* RbCeNiS3 [Cmcm]: r2SCAN+rVV10 electron density-of-states effective mass 7.8 m₀, NC (300 K) 5.5e+20 per cm³, energy difference from the first conduction band to the next with the same spin 0.00 eV, mh 8.0 m₀, valence band DOS mass 10 m₀, effective DOS Nv (T = 300 K) 8.4e+20 per cm³
* TiCrGe [I4/mmm]: r2SCAN number of electrons in occupied 4p states per Ge atom 3.2, Ge 4p-band center vs. EF (occupied states) -3.40 eV
* NaSr₂SbBr₈ [P2/m], 121Sb Mössbauer spectrum: r2SCAN+rVV10 Sb Mössbauer isomer shift with respect to InSb -9.82 mm/s, quadrupole coupling eQV_zz at the Sb site -2.65 mm/s, zz component of the Sb electric-field-gradient tensor in its principal axis system 6.04 ×10²¹ V/m², ηQ(Sb) 0.02
* SrBe₂As₂ [P3̄m1]: HSE06 calculated smallest direct band-gap energy Eg,dir 1.70 eV, calculated band gap with SOC 1.03 eV, calculated min. direct gap (incl. SOC) 1.59 eV
* Ni4ZnSi [C2/m]: r2SCAN volume-normalized absorption cross section of a small nanosphere in water (400–700 nm) 25 μm²/μm³, volume-normalized absorption cross section of a small nanosphere in water (700–1350 nm) 5.4 μm²/μm³
* Pb3V2O8 [R-3m]: r2SCAN energy above hull (E_hull) 22 meV atom⁻¹, E_coh per atom 5.17 eV per atom, D_calc 7.49 g/cc, formation energy with SOC -1.971 eV per atom; vs experiment: Pb3V2O8 (P21/c): formation enthalpy = -2374 kJ/mol (298 K)
* Li2MoCl6 [R-3]: r2SCAN+U+rVV10 effective DOS Nv (T = 300 K) 2.7e+20 per cm³, VB1–VB2 splitting in the spin channel of the VBM 0.25 eV, energy offset to the valence-band maximum of the other spin channel 0.69 eV
* Ba₂Ce₃S₈ [C2/m]: r2SCAN+rVV10 calculated Eg 1.36 eV
* Sr₈TlIn₂ [C2/m]: r2SCAN calculated Eg 0.00 eV
* YScSe3 [Pnma]: HSE06 calculated Eg 2.16 eV
* Co₄Al₃Si [P4/mmm]: r2SCAN normalized volume derivative of the magnetic moment, (V/M)(dM/dV) 1.56, B 203 GPa
* Bi10Mo3O24 [C2]: HSE06 calculated Eg 3.82 eV
* YIn₃Te₄ [R3̄m]: r2SCAN+rVV10 formation energy from the elements -0.74 eV per atom
* Mg5Ga2Sn2 [Cmce]: r2SCAN imaginary dielectric function ε2 (interband only) at 0.5 eV 102, imaginary dielectric function ε2 (interband only) at 0.75 eV 66, imaginary dielectric function ε2 (interband only) at 1 eV 59, imaginary dielectric function ε2 (interband only) at 1.25 eV 47, imaginary dielectric function ε2 (interband only) at 1.5 eV 48, imaginary dielectric function ε2 (interband only) at 2 eV 23
* Ti₁₂AuIn₃ [P4/mmm]: r2SCAN site-resolved magnetic moment (Au) 0.08 Bohr magnetons
* Y₂Au₄Zn₃Al [P4̄m2]: r2SCAN imaginary dielectric function ε2 (interband only) at 0.5 eV 136, imaginary dielectric function ε2 (interband only) at 0.75 eV 74, imaginary dielectric function ε2 (interband only) at 1 eV 38, imaginary dielectric function ε2 (interband only) at 1.25 eV 28, imaginary dielectric function ε2 (interband only) at 1.5 eV 15, imaginary dielectric function ε2 (interband only) at 2 eV 9.0
* Ba2LaRh9 [R-3m]: r2SCAN plasma energy 3.25 eV, RMS Fermi velocity 2.92 ×10⁵ m/s, bulk resistivity × electron mean free path 15.3 ×10⁻¹⁶ Ω m², minimum plasma frequency 2.12 eV, maximum Drude plasma frequency 3.69 eV, resistivity × MFP along the best axis 12.5 ×10⁻¹⁶ Ω m²
* La₂MnIr₄Ga₃ [P4̄m2]: r2SCAN number of electrons in occupied 5d states per Ir atom 8.1, Ir 5d-band center vs. EF (occupied states) -2.62 eV, number of electrons in occupied 4s states per Ga atom 1.2, Ga 4s-band center vs. EF (occupied states) -7.15 eV, number of electrons in occupied 4p states per Ga atom 2.2, Ga 4p-band center vs. EF (occupied states) -3.35 eV
* AgF₂ [Immm]: r2SCAN+rVV10 average spin moment ms per Ag site including the moments it induces 1 Bohr magnetons
* Zr₄AsN₃ [P6₃/mmc]: r2SCAN plasma energy 2.95 eV, RMS Fermi velocity 4.96 ×10⁵ m/s, bulk resistivity × electron mean free path 29.8 ×10⁻¹⁶ Ω m², minimum plasma frequency 2.88 eV, maximum Drude plasma frequency 2.99 eV, resistivity × MFP along the best axis 28.3 ×10⁻¹⁶ Ω m²
* Y3Pd2Au3 [P-62m]: r2SCAN minimum palladium–gold bond distance d_min 2.86 angstrom, minimum yttrium–palladium bond distance d_min 2.91 angstrom
* Sc₂RhAu [P4/mmm]: r2SCAN ρλ along the worst axis 12.4 ×10⁻¹⁶ Ω m²
* YbZnSn [P6₃mc]: r2SCAN bulk modulus B0 59 GPa
* NaTaF₆ [Fm3̄m]: r2SCAN minimum tantalum–fluorine bond distance d_min 1.91 angstrom, minimum sodium–fluorine bond distance d_min 2.27 angstrom
* Ba₆RhAu₂O [P2₁/c]: r2SCAN minimum barium–oxygen bond distance d_min 2.76 angstrom, minimum barium–rhodium bond distance d_min 3.00 angstrom, minimum barium–gold bond distance d_min 3.31 angstrom
* Ac₂MgHfS₆ [P2₁/c]: r2SCAN number of electrons in occupied 6d states per Ac atom 1.7, number of electrons in occupied 5f states per Ac atom 0.5, VBM-referenced center of mass of the occupied Ac 5f partial DOS -3.05 eV, number of electrons in occupied 5d states per Hf atom 2.6, number of electrons in occupied 3p states per S atom 4.8, VBM-referenced center of mass of the occupied S 3p partial DOS -1.94 eV
* CoRhTe4 [P2/m]: r2SCAN+rVV10 number of electrons in occupied 3d states per Co atom 8.0, Co 3d-band center vs. EF (occupied states) -1.61 eV, number of electrons in occupied 4d states per Rh atom 8.4, Rh 4d-band center vs. EF (occupied states) -2.69 eV, number of electrons in occupied 5s states per Te atom 1.9, Te 5s-band center vs. EF (occupied states) -11.53 eV
* LaAg7Al5 [Imm2]: r2SCAN La-5d N(EF) per eV per La atom 1.01, La-4f N(EF) per eV per La atom 0.076, Ag-4d N(EF) per eV per Ag atom 0.051, Al-3p N(EF) per eV per Al atom 0.31
* SrYbI₂F₂ [P4mm]: r2SCAN shifted to the HSE06 gap + spin-orbit coupling n(0) 1.87, high-frequency dielectric constant 3.50, refractive index n (λ = 589 nm) 1.92, static electronic birefringence 0.074, birefringence (λ = 589 nm) 0.084, direct absorption onset at α = 1 μm⁻¹ 2.99 eV
* C16H14CdN4O2Se2 [P21/c]: r2SCAN+rVV10 average atomic basin volume of cadmium from Bader analysis 16.0 Å^3, average atomic basin volume of carbon from Bader analysis 10.3 Å^3, average atomic basin volume of oxygen from Bader analysis 19.5 Å^3, average atomic basin volume of nitrogen from Bader analysis 17.1 Å^3, average atomic basin volume of hydrogen from Bader analysis 6.2 Å^3, average atomic basin volume of selenium from Bader analysis 34.2 Å^3
* Ca3BN3 [P4/mmm]: GW (G0W0@r2SCAN) calculated Eg 1.72 eV
* KMnBr₂F [P4/mmm]: r2SCAN+U+rVV10 shifted to the HSE06 gap direct absorption onset at α = 1 μm⁻¹ 5.39 eV, calculated onset–gap separation (E_onset − E_gap) 0.34 eV, direct absorption onset at α = 10 μm⁻¹ 5.66 eV, optical absorption coefficient for vertical transitions at a wavelength of 589 nm 0.00 per μm, ideal solar cell efficiency for a 0.5 μm thick absorber with direct absorption only 0.0 %